low-density a-InGaZnO4 model with ρ = 5.24 g·cm⁻³, In atom (with a share of the trapped electrons; neighbours O at 2.07, 2.13 and 2.21 Å; nearest metal In at 2.84 Å; 1.78 Å from the defect) at an O vacancy holding one H (charge -1; as H on metal; the missing O was bonded to 2 In and 1 Zn; nearest metals In at 1.6 Å, In at 1.8 Å, Zn at 2.2 Å, Zn at 2.6 Å and In at 3.4 Å); HSE06 on r2SCAN geometries (remark: such values missed their lab check, which had only other elements; a learned potential made the glass; metals trap two of the electrons, and in HSE06 such forms are almost never as stable as charge +1); C_Q (e²qQ/h) of ¹¹⁵In: 214 MHz; EFG asymmetry parameter η: 0.78